Crystal  System  Theory  Remark  Result
MFM capacitor at V = 0 (film: Pca21 Hf₀.₅Zr₀.₅O₂ (111), both electrodes: Ru (0001))  6 cation planes thick, ordered alloy, hcp Ru strained to fit the film, abrupt single-domain model, polarization counted from cubic fluorite, with 1/4 O added for each outermost cation at its top interface, polarized away from the top interface  r2SCAN+rVV10  not checked against measurements  out-of-plane electric field E_film (negative if opposed to the polarization P) 1.0 MV/cm
shorted MIM capacitor with a wurtzite AlN(0001) dielectric and Al(001) electrodes  8 cation planes thick, fcc Al strained to fit the film, abrupt single-domain model  PBEsol on r2SCAN+rVV10 geometries  not checked against measurements; an electrode reconstructed  out-of-plane electric field E_film (negative if opposed to the polarization P) 0.1 MV/cm
Pd(001)/P4mm-BaTiO₃(001)/Pd(001) junction in short circuit  17 cation planes thick, ending in BaO, fcc Pd strained to fit the film, abrupt single-domain model  r2SCAN+rVV10  not checked against measurements  out-of-plane electric field E_film (negative if opposed to the polarization P) -0.9 MV/cm
MFM capacitor at V = 0 (film: Pca21 Hf₀.₅Zr₀.₅O₂ (001), both electrodes: Mo (110))  8 cation planes thick, ordered alloy, bcc Mo strained to fit the film, abrupt single-domain model, polarization counted from cubic fluorite, with 1/2 N added for each outermost cation at its top interface, polarized away from the top interface  TASK on r2SCAN+rVV10 geometries  not checked against measurements  out-of-plane electric field E_film (negative if opposed to the polarization P) 0.0 MV/cm
shorted MIM capacitor with a wurtzite Al₀.₆₇Sc₀.₃₃N(0001) dielectric and Pt(111) electrodes  8 cation planes thick, ordered alloy with zigzag chains of the rarer cation, at +2% biaxial strain, fcc Pt strained to fit the film, abrupt single-domain model  RPBE on r2SCAN+rVV10 geometries  not checked against measurements  out-of-plane electric field E_film (negative if opposed to the polarization P) 0.6 MV/cm
a shorted capacitor of wurtzite AlN (0001) between N-ended HfN(111) electrodes  8 cation planes thick, rock-salt HfN strained to fit the film, abrupt single-domain model  LDA on r2SCAN+rVV10 geometries  not checked against measurements  out-of-plane electric field E_film (negative if opposed to the polarization P) 9.1 MV/cm
tetragonal BaTiO₃(001) film (space group P4mm) between two short-circuited SrO-terminated SrRuO₃(001) electrodes  17 cation planes thick, ending in TiO2, cubic perovskite SrRuO3 strained to fit the film, abrupt single-domain model, with Zr in place of all the outermost cations at its top interface, polarized toward the top interface  PBEsol on r2SCAN+rVV10 geometries  not checked against measurements  out-of-plane electric field E_film (negative if opposed to the polarization P) -1.7 MV/cm
shorted MIM capacitor with a wurtzite GaN(0001) dielectric and Ta(110) electrodes  8 cation planes thick, bcc Ta strained to fit the film, single domain  PBEsol on r2SCAN+rVV10 geometries  not checked against measurements; an interface reacted; carriers spilled into the film in r2SCAN+rVV10, so barriers and fields reflect a pinned band edge, not the interface  out-of-plane electric field E_film (negative if opposed to the polarization P) 7.1 MV/cm
a shorted capacitor of tetragonal (P4mm) BaTiO3 (001) between Ag(001) electrodes  16 cation planes thick, ending in TiO2 below and BaO above, fcc Ag strained to fit the film, abrupt single-domain model, polarized toward the top interface  RPBE on r2SCAN+rVV10 geometries  not checked against measurements; carriers spilled into the film in r2SCAN+rVV10, so barriers and fields reflect a pinned band edge, not the interface  out-of-plane electric field E_film (negative if opposed to the polarization P) 0.0 MV/cm
zero-bias junction of w-AlN(0001) with C-terminated TaC(111) on both sides  8 cation planes thick, rock-salt TaC strained to fit the film, abrupt single-domain model  PBEsol in Quantum ESPRESSO on r2SCAN+rVV10 geometries  not checked against measurements  out-of-plane electric field E_film (negative if opposed to the polarization P) 9.0 MV/cm
MFM capacitor at V = 0 (film: Pca21 ZrO₂ (001), both electrodes: Al (111))  8 cation planes thick, fcc Al strained to fit the film, abrupt single-domain model, polarization counted from cubic fluorite  RPBE on r2SCAN+rVV10 geometries  not checked against measurements; the electrode is strained by up to 6.5%  out-of-plane electric field E_film (negative if opposed to the polarization P) 0.4 MV/cm
a shorted capacitor of polar (Pca21) ZrO2 (001) between W(110) electrodes  6 cation planes thick, bcc W strained to fit the film, abrupt single-domain model, polarization counted from cubic fluorite  r2SCAN+rVV10  not checked against measurements; the film is so thin that its interfaces distort its middle  out-of-plane electric field E_film (negative if opposed to the polarization P) 1.2 MV/cm
a shorted capacitor of wurtzite Al0.67Sc0.33N (0001) between Ti-ended TiB2(0001) electrodes  8 cation planes thick, ordered alloy with zigzag chains of the rarer cation, AlB2-type TiB2 strained to fit the film, abrupt single-domain model  r2SCAN+rVV10  not checked against measurements; the electrode is strained by up to 6.8%; sensitive to spin  out-of-plane electric field E_film (negative if opposed to the polarization P) 6.8 MV/cm
ferroelectric orthorhombic (Pca2_1) Hf₀.₅Zr₀.₅O₂(001) sandwiched between CoAl(110) electrodes under short-circuit conditions  8 cation planes thick, ordered alloy, CsCl-type CoAl strained to fit the film, abrupt single-domain model, polarization counted from cubic fluorite  PBEsol on r2SCAN+rVV10 geometries  not checked against measurements; the electrode is strained by up to 6.9%; sensitive to spin  out-of-plane electric field E_film (negative if opposed to the polarization P) 4.2 MV/cm
a shorted capacitor of tetragonal (P4mm) PbTiO3 (001) between Pt(001) electrodes  21 cation planes thick, ending in TiO2, fcc Pt strained to fit the film, abrupt single-domain model  TASK on r2SCAN+rVV10 geometries  not checked against measurements  out-of-plane electric field E_film (negative if opposed to the polarization P) -1.3 MV/cm
tetragonal PbTiO₃(001) film (space group P4mm) between two short-circuited RuO₂-terminated SrRuO₃(001) electrodes  21 cation planes thick, ending in PbO, cubic perovskite SrRuO3 strained to fit the film, abrupt single-domain model  RPBE on r2SCAN+rVV10 geometries  not checked against measurements; carriers spilled into the film in r2SCAN+rVV10, so barriers and fields reflect a pinned band edge, not the interface  out-of-plane electric field E_film (negative if opposed to the polarization P) -3.1 MV/cm
shorted capacitor of polar (Pca21) Hf0.5Zr0.5O2 (001) on Ti-ended TiN(111) and under W(110)  8 cation planes thick, ordered alloy, rock-salt TiN and bcc W strained to fit the film, abrupt single-domain model, polarization counted from cubic fluorite, polarized toward the top interface  TASK on r2SCAN+rVV10 geometries  not checked against measurements  out-of-plane electric field E_film (negative if opposed to the polarization P) 4.9 MV/cm
a shorted capacitor of wurtzite Al0.75Sc0.25N (0001) between Ta-ended TaN(111) electrodes  8 cation planes thick, ordered alloy with zigzag chains of the rarer cation, rock-salt TaN strained to fit the film, abrupt single-domain model  PBEsol on r2SCAN+rVV10 geometries  not checked against measurements; an electrode reconstructed  out-of-plane electric field E_film (negative if opposed to the polarization P) 1.1 MV/cm
shorted Hf₀.₅Zr₀.₅O₂-based FeCAP (Pca21 phase, (111) orientation) with Ag(111) electrodes  6 cation planes thick, ordered alloy, fcc Ag strained to fit the film, abrupt single-domain model, polarization counted from cubic fluorite  PBEsol on r2SCAN+rVV10 geometries  not checked against measurements; the electrode is strained by up to 6.6%; an electrode reconstructed  out-of-plane electric field E_film (negative if opposed to the polarization P) -4.4 MV/cm
short-circuited Hf(0001)/wurtzite AlN(0001)/Hf(0001) capacitor  8 cation planes thick, hcp Hf strained to fit the film, single domain  LDA on r2SCAN+rVV10 geometries  not checked against measurements; an interface reacted  out-of-plane electric field E_film (negative if opposed to the polarization P) 2.2 MV/cm
HfO₂ (tetragonal, P42/nmc, (100) orientation) between the Ti-terminated (111) faces of two TiN electrodes shorted together  8 cation planes thick, clamped to the polar phase's lattice, pseudocubic indices, fourfold axis in the plane along the polar phase's long axis, rock-salt TiN strained to fit the film, abrupt single-domain model  r2SCAN+rVV10  not checked against measurements  magnitude of the normal component of the electric field within the film 0.0 MV/cm
a shorted capacitor of wurtzite Al0.67Sc0.33N (0001) between Al(111) electrodes  16 cation planes thick, ordered alloy with zigzag chains of the rarer cation, fcc Al strained to fit the film, abrupt single-domain model  TASK on r2SCAN+rVV10 geometries  not checked against measurements; an electrode reconstructed  out-of-plane electric field E_film (negative if opposed to the polarization P) 0.7 MV/cm
w-AlN(0001) capacitor with SrO-terminated SrRuO₃(001) electrodes under short-circuit boundary conditions  8 cation planes thick, cubic perovskite SrRuO3 strained to fit the film, abrupt single-domain model  r2SCAN+rVV10  not checked against measurements; an electrode reconstructed; carriers spilled into the film in r2SCAN+rVV10, so barriers and fields reflect a pinned band edge, not the interface  out-of-plane electric field E_film (negative if opposed to the polarization P) -29.2 MV/cm
Au(001)/P4mm-BaTiO₃(001)/Au(001) junction in short circuit  17 cation planes thick, ending in TiO2, fcc Au strained to fit the film, abrupt single-domain model  PBEsol on r2SCAN+rVV10 geometries  not checked against measurements; sensitive to the k-mesh; carriers spilled into the film in r2SCAN+rVV10, so barriers and fields reflect a pinned band edge, not the interface  out-of-plane electric field E_film (negative if opposed to the polarization P) -0.5 MV/cm